When H<sub>2</sub>O adsorbed on C<sub>2</sub>H<sub>5</sub>-precovered Ru(0001) with 5.9 C<sub>2</sub>H<sub>5</sub> per nm² (cell cross-section 1.02 nm^2) is calculated with RPBE//rev-vdW-DF2 (remark: the same calculation in rev-vdW-DF2 missed its lab check on clean surfaces), the adsorbate binding energy (negative = attractive) is 0.01 eV.
We ran r2SCAN on Zn<sub>2</sub>SnO<sub>4</sub> (P<sub>4122</sub>) doped with Zr on 3.12% of the Zn sites (7.7×10²⁰ cm⁻³) (uncharged dopants in a regular array, each next to 6 oxygen atoms, r2SCAN lattice as before doping, point symmetry 2 at the dopant, SOC ignored) (remark: the same calculation in HSE06 missed its lab check; another form is close in energy, and other methods may prefer it) and found that its optical effective mass along the c axis (undoped host, rigid bands, same electron concentration) is 0.465 m_e and its conductivity effective mass perpendicular to c (pristine host, rigid-band model, same electron density) is 0.474 m_e.
We ran r²SCAN+rVV10//rev-vdW-DF2 on the reaction Hf(N(CH3)2)3(Cp)* + H* → Hf(N(CH3)2)3* + CpH* on Si-terminated HfSi(210) (axes b < c < a) (remark: the same calculation in rev-vdW-DF2 missed its lab check; the path may rise further; only an estimate, as no saddle converged) and found that its E<sub>TS</sub> − E<sub>IS</sub>, with the reactants adsorbed separately as the initial state is 0.56 eV.
When substitutional Rh on the Mo site (Rh<sub>Mo</sub>) in 2H-molybdenum diselenide is calculated with HSE06 (remark: a charge may not be stable; a further charge may be stable), the lowest stable defect charge state is -1 e.
When an O atom (bonded to C; one of 4 alike) of intact adsorbed Mo(CO)6 on clean (101) face of TiO<sub>2</sub> in the anatase structure (0.86 nm⁻² coverage) is calculated with PBEsol ΔSCF on r²SCAN+rVV10 geometries (remark: not checked against measurements), the core-level O 1s binding-energy shift relative to O bonded to C in gaseous hexacarbonylmolybdenum is -0.37 eV.
When initially bare ZrN(100), after replacing 1.2 N per nm² by O (0.84 nm² cell) is calculated with r²SCAN+rVV10 (remark: from a provisional projection), the average Zr-N back-bond ICOHP before surface modification (bonds that stay intact, surface Zr that receives 1 added O) is -3.59 eV and the ICOHP_avg,after of retained Zr–N back bonds for surface Zr coordinated by 1 added O is -3.84 eV.
We ran rev-vdW-DF2//r²SCAN+rVV10 on the reaction Pd* + 2 Cl* + HI(g) → Pd vacancy + PdClI(g) + HCl(g) at a top Pd atom (originally bonded to 4 Cl) on α-PdCl<sub>2</sub>(110) slab (1.55 nm^2 surface supercell) (remark: r2SCAN+rVV10 missed its lab check on which materials etch; another spin state is close in energy) and found that its ΔE<sub>rxn</sub> per atom removed (overall reaction) is 4.02 eV.
When the reaction Ni* + 2 F* + 2 HI(g) → Ni vacancy + NiI2(g) + 2 HF(g) at a top Ni atom (originally bonded to 5 F) on NiF2(110) (1.20 nm² cell) is calculated with RPBE//r²SCAN+rVV10 (remark: r2SCAN+rVV10 missed its lab check on which materials etch), the ΔE<sub>rxn</sub> per atom removed (overall reaction) is 1.03 eV.
When B on Ga's site next to interstitial Be in wurtzite GaN in P63mc (charge +2, Cs symmetry, local vibrational mode: the 6th highest of 13, mostly of atoms other than the defect's B and Be, in a phonon gap) is calculated with r2SCAN (remark: its lab check passed, but had no case like this), the harmonic frequency ω is 520 cm^-1 and the harmonic vibrational frequency with the defect's ¹¹B replaced by ¹⁰B is 520 cm^-1.
We ran r2SCAN on an O atom (bonded to 2 In and 2 Zn; to 2 In and 1 Zn without the defect; 2.71 Å from the defect) at interstitial H (charge -1; as a hydroxyl; nearest metals Zn at 2.4 Å, In at 2.6 Å, Ga at 2.6 Å, In at 2.7 Å and In at 2.9 Å) in amorphous In-Ga-Zn oxide (In:Ga:Zn = 3:1:1) (remark: such values missed their lab check; a learned potential made the glass; metals trap two of the electrons, and in HSE06 such forms are almost never as stable as charge +1; includes a lasting rearrangement of the glass) and found that its ¹⁷O C_Q is -2.11 MHz and its η<sub>Q</sub> is 0.64.
We ran r2SCAN on an O atom (bonded to 2 Ga and 1 Zn; 2.77 Å from the defect) at interstitial H (charge -1; as H on metal; nearest metals Zn at 1.7 Å, Ga at 1.7 Å, Zn at 2.5 Å, Ga at 2.9 Å and Ga at 3.1 Å) in a-GaZnO (Ga:Zn = 5:1) (remark: such values missed their lab check; a learned potential made the glass; usually not the lowest form at this charge) and found that its ¹⁷O C_Q is 5.15 MHz and its η<sub>Q</sub> is 0.50.
When the reaction O-SnCl3* + H2O → O-SnCl2(OH)* + HCl (co-reactant's ligand exchange; following O-H* + SnCl4 → O-SnCl3* + HCl; the grafted Sn is bonded to one O and one OH of the surface) on hydroxylated wurtzite ZnO(0001) surface with a bridging OH density of 5.6 nm⁻² (periodic surface cell, 1.08 nm²) is calculated with transition-state theory on rev-vdW-DF2//r²SCAN+rVV10 (remark: r2SCAN+rVV10 missed its lab check on barriers; a higher saddle may lie on the way; the barrier may be largely the molecule's release from another site; the polar slab has an unscreened field; the products lie above the transition state; the saddle may be that of another motion), the decadic logarithm of the rate per available site in 1/s, from the gas phase over the barrier, at 1 Torr and 300 °C is 1.0, the decadic logarithm of the rate per available site in 1/s, from the gas phase over the barrier, at 1 Torr and 400 °C is 1.2, the log₁₀ of the first-order rate constant for reaction from the adsorbed state, in s⁻¹, at 100 °C is -4.5, the log₁₀ of the first-order rate constant for reaction from the adsorbed state, in s⁻¹, at 200 °C is -0.6, the log₁₀ of the first-order rate constant for reaction from the adsorbed state, in s⁻¹, at 300 °C is 2.0 and the log₁₀ of the first-order rate constant for reaction from the adsorbed state, in s⁻¹, at 400 °C is 3.8.
When In in solid solution in intermetallic Mo<sub>3</sub>Al in No. 223 (Δμ<sub>i</sub> ≤ 0 and vacancy E<sub>f</sub> ≥ 0 as the only bounds on the rich limits, no limits from other compounds) is calculated with PBEsol on r²SCAN geometries (remark: the same calculation in r2SCAN missed its lab check; this route is in doubt), the equilibrium activation energy Q for diffusion via Mo vacancies in the Mo-rich limit, measured from its lowest-energy site is 7.51 eV and the equilibrium activation energy Q for diffusion via Mo vacancies in the Al-rich limit, measured from its lowest-energy site is 5.92 eV.
We ran PBEsol ΔSCF on r²SCAN geometries on Al on La's site next to Sr on La's site in hexagonal La2O3 in P-3m1 (charge -1, atom: O with 1 Al at 1.79 Å, 2 La at 2.49 to 2.50 Å and 1 Sr at 2.79 Å, 1.8 Å from the defect) (remark: such values missed their lab check) and found that its ΔE<sub>B</sub>(O 1s) relative to the same site in the perfect lattice is 0.12 eV and its O 1s XPS chemical shift vs. the mean of all oxygen sites in the defect-free crystal is 0.25 eV.
When a substrate-free layer, 1.18 nm thick, parallel to the (001) plane of ditungsten nitride (W<sub>2</sub>N) in No. 141 (18-atomic-layer slab, W-terminated on both sides, unrelaxed spacing of 0.14 Å to the subsurface N layer) is calculated with r2SCAN (remark: not checked against measurements), the energy per atom relative to the bulk crystal at 0 K is 0.287 eV per atom and the surface excess energy based on nominal area at 0 K is 2.24 J m⁻².
When substitutional C on the Te site (C<sub>Te</sub>) in BiSbTe<sub>3</sub> in No. 10 (ordered alloy structure, 1a position with a local environment of 4 Sb and 2 Bi, site–neighbour distances averaging 3.21 Å) is calculated with r²SCAN+rVV10, the net atomic charge of C from Bader analysis, defect charge state -2 is -1.40 e.
When wurtzite ZnS alloyed with Ca at 25% of the cation sites (cell relaxed to zero stress, single Zn<sub>36</sub>Ca<sub>12</sub>S<sub>48</sub> SQS, all units switched together via the layered hexagonal phase) is calculated with HSE06 on r²SCAN+rVV10 geometries, the calculated energy gap (at the transition state) is 2.83 eV.
We ran HSE06 on r²SCAN geometries on an O atom (bonded to 3 In and 1 Ga; 2.97 Å from the defect) at an O vacancy holding one H (charge +1; as H on metal; the missing O was bonded to 2 In and 1 Ga; nearest metals Ga at 1.9 Å, In at 2.1 Å, In at 2.2 Å, In at 3.4 Å and In at 3.6 Å) in a-InGaO (In:Ga = 2:1) (remark: such values missed their lab check; a learned potential made the glass) and found that its ¹⁷O C_Q is -3.25 MHz.
We ran rev-vdW-DF2 on the H-elimination step cyclo[C(CHCH<sub>2</sub>)CHCHCHCH]* → cyclo[C(CHCH)CHCHCHCH]* + H* on an Rh(100) slab (remark: not checked against measurements) and found that its reaction energy for separately adsorbed reactants and products is 0.02 eV.
When an In atom (bonded to 4 O; to 5 O without the defect; 3.39 Å from the defect) at an O vacancy (charge +2; the missing O was bonded to 2 In and 1 Zn; nearest metals Zn at 2.1 Å, In at 2.5 Å, In at 2.5 Å, Zn at 2.6 Å and In at 3.4 Å) in a-InZnO (In:Zn = 5:1) is calculated with r2SCAN (remark: such values missed their lab check, which had only other elements; a learned potential made the glass; the sign means little, as η is near 1), the nuclear quadrupole interaction constant C_Q(¹¹⁵In) is 153 MHz and the η<sub>Q</sub> is 0.95.
When Ag migration by the vacancy mechanism in NiSi2 in Fm-3m (starting from Ag on Ni's site and a vacancy of Ni, whose lowest pair has Ag moved to Si's site) is calculated with r2SCAN, the Bader atomic charge of silver in the transition-state configuration is -0.23 e, the local magnetic moment on Ag in the transition state is 0 μ_B, the V<sub>rel</sub> (saddle point) is 14.7 Å3, the minimum Ag-Si distance at the transition state is 2.43 angstrom and the minimum Ag-Ni distance at the transition state is 2.44 angstrom.
When the reaction Al(iPr-amd)(CH3)* → Al(iPr-amd)* + CH3* on Al/Cu-terminated θ-CuAl2(101) (iPr-amd: N,N'-diisopropylacetamidinate) is calculated with rev-vdW-DF2 (remark: this method puts whole depositions too far uphill), the reaction energy for separately adsorbed reactants and products is 0.34 eV.
We ran ωB97M(2) with measured sublimation enthalpies on the reaction Cu(acac)2(g) + 2/7 (CH3)3CNH2(g) → Cu(s) + 2 CH3CHO(g) + 16/7 CH3CCH(g) + 2/7 CO(g) + 2/7 NO(g) + 5/7 O2(g) (acac: acetylacetonate) (remark: the same calculation in ωB97M-V missed its lab check) and found that its change in enthalpy on reaction, ΔH, at 298 K is 8.34 eV.
When the etch step HF(g) → F (on 1 Hf) + H (on 1 O), with the surface's H-O formed, and O-H parted (HF splitting its H-F bond, starting over Hf and O) on hydroxylated m-HfO<sub>2</sub>(-111) with terminal and bridging OH coverages of 2.3 and 2.3 nm⁻², respectively (1.31 nm^2 surface supercell) is calculated with rev-vdW-DF2//r²SCAN+rVV10 (remark: not checked against measurements), the reaction energy from the separated reactants to the product is -1.57 eV.
When the reaction B-N + CH3OH → B-OCH3 + H-N of one molecule with one B-N bond in amorphous SiBCN network in which 8% of the atoms are hydrogen (simulation cell Si<sub>28</sub>B<sub>24</sub>N<sub>54</sub>C<sub>8</sub>H<sub>10</sub>) (representative site, bond length 1.44 Å, first shell of attacked B: 2 N + 1 C, first shell of leaving N: 2 B + 1 Si at 117° and 121° to the bond) is calculated with transition-state theory on r²SCAN+rVV10 (remark: not checked against measurements; the glass is a bond-switching model; other bonds change too; this glass's gap and easiest reactions may be those of defects; may be several orders of magnitude too high; the attacked bond doesn't fully break; counted from a lower form of the glass; no tunnelling or back reaction), the decadic logarithm of the rate in s⁻¹, normalised per bond, with the dissolved molecules in equilibrium with 1 bar of gas at 25 °C is -17.4.
We ran r2SCAN on an H atom (neighbours Ga at 1.53 Å (which has 3 O); nearest O at 2.35 and 2.37 Å) at an O vacancy holding two H (charge +2; as one H on metal and a hydroxyl; the missing O was bonded to 2 In and 1 Ga; nearest metals Ga at 1.9 Å, In at 2.3 Å, In at 2.4 Å, In at 3.4 Å and Ga at 3.5 Å) in amorphous In-Ga oxide (In:Ga = 1:2) (remark: such values missed their lab check, which had only other elements; a learned potential made the glass; includes a lasting rearrangement of the glass) and found that its ²H QCC (C_Q) is 0.082 MHz and its η<sub>Q</sub> is 0.08.
When the band of the C-H stretch of CH3 bonded to three Mo (the 3rd highest in wavenumber of 3 such; one mode per cell) at the reacting site after the step InMe3 → InMe2* + Me* on clean (110) surface of molybdenum (supercell cross-section 1.1 nm²) is calculated with r²SCAN+rVV10 (remark: not checked against measurements; the product may have lower forms), the infrared intensity I<sub>⊥</sub> (per cell, field perpendicular to the surface plane) is 1.0 km/mol.
We ran G0W0@ωB97X-D3(BJ)//ωB97X-D3(BJ) on gaseous Hf(OiPr) (name: isopropoxohafnium) (remark: not checked against measurements) and found that its binding energy of occupied level 7, counted from the highest, with levels of like energy grouped is 14.1 eV, its binding energy of occupied level 8, counted from the highest, with levels of like energy grouped is 15.1 eV, its binding energy of occupied level 9, counted from the highest, with levels of like energy grouped is 15.7 eV, its binding energy of occupied level 10, counted from the highest, with levels of like energy grouped is 16.6 eV, its binding energy of occupied level 11, counted from the highest, with levels of like energy grouped is 19.6 eV and its binding energy of occupied level 12, counted from the highest, with levels of like energy grouped is 22.7 eV.
We ran r²SCAN+rVV10 on the etch step (*O)3Si(CH3) + CF3(g) → (*O)3Si(CH2•) + CHF3(g) (CF3• taking H) on α-cristobalite SiO<sub>2</sub>(101) at a single-silanol coverage of 4.9 groups/nm² (supercell cross-section 1.63 nm²) and found that its ΔE<sub>ZPE</sub>, adsorbed reactant to TS is -0.13 eV, its change in zero-point energy from the separated reactants to the transition state is -0.11 eV, its ΔZPE_ads (before reaction) is 0.01 eV and its zero-point energy correction to the reaction energy from separated reactants to separated products is -0.01 eV.
When an O atom (of a hydroxyl; neighbours Zn at 2.02 Å (which has 4 O), Zn at 2.06 Å (4 O), In at 2.20 Å (5 O); H at 0.990 Å; 0.99 Å from the defect) at interstitial H (charge +1; as a hydroxyl; nearest metals Zn at 2.4 Å, Zn at 2.4 Å, Zn at 2.6 Å, Zn at 2.6 Å and In at 2.6 Å) in a-InZnO (In:Zn = 1:3) (spectrum broadened by 1 eV, photon energies calibrated using the experimental ZnO peak) is calculated with LAK with a full core hole on r²SCAN geometries (remark: such values missed their lab check; a learned potential made the glass), the rising-edge energy at 0.25 Mb in the O K-edge absorption spectrum is 533.61 eV, the intensity-weighted mean energy of the O K-edge absorption (528–548 eV) is 539.46 eV and the photon energy hν of the single maximum in the O K-edge photoabsorption cross-section is 538.5 eV.
We ran PBEsol on HSE06 geometries on substitutional W on the Hf site adjacent to substitutional La on the Zr site (W<sub>Hf</sub>–La<sub>Zr</sub>) in HZO (HfZrO<sub>4</sub>) in No. 7 (polar orthorhombic phase, Hf and Zr in alternate (001) planes, charge 0, spin 1/2, about C1 symmetry, nucleus: O with 1 W at 1.98 Å, 2 Zr at 2.15 to 2.27 Å and 1 Hf at 2.38 Å, 1.98 Å from the atom with the most spin) and found that its isotropic part of the ¹⁷O hyperfine tensor is 1.73 MHz, its anisotropic part b of the ¹⁷O hyperfine interaction (A∥ = a<sub>iso</sub> + 2b) is -4.36 MHz, its eQV_zz/h at the ¹⁷O nucleus is -2.29 MHz and its Voronoi spin population of the atom is 0.032 electrons.
We ran r²SCAN+rVV10 on cubic zinc-blende GaN with 4.17% of the cations substituted by Sr and 4.17% by Ti (0 GPa, Ga<sub>44</sub>Sr<sub>2</sub>Ti<sub>2</sub>N<sub>48</sub> quasirandom supercell, single configuration) and found that its average Bader charge of Ga is 1.64 e, its average Bader charge of Ti is 2.03 e, its average Bader charge of Sr is 1.41 e and its average Bader charge of N is -1.65 e.